Computed values

Compound, Space group, Method, Surface formation energy [J/m^2]
Ga₅As₃Te₃ (120), Pmm2, r2SCAN+rVV10, 0.68